intermetallic Ti<sub>2</sub>CuAu (space group P4/nmm, No. 129) by DFT-r2SCAN => net spin moment 0.00 μB/atom
Ti<sub>5</sub>CN<sub>4</sub> (space group R-3m, No. 166) by DFT-r2SCAN => E<sub>surf</sub> for the lowest-energy termination of the most easily formed face 1.56 J/m^2, work function of the most stable termination of the lowest-energy surface 2.99 eV
Cs<sub>5</sub>Ba<sub>4</sub>Ta<sub>4</sub>O<sub>16</sub> (cesium barium tantalum oxide) (space group Cmmm, No. 65) by r2SCAN+rVV10 => computed E<sub>g</sub> 0.00 eV
PbZn<sub>6</sub>Ga<sub>8</sub>Se<sub>20</sub> (lead zinc gallium selenide) (space group I-4, No. 82) by r2SCAN+rVV10 => cell volume per atom 24.1 Å3/atom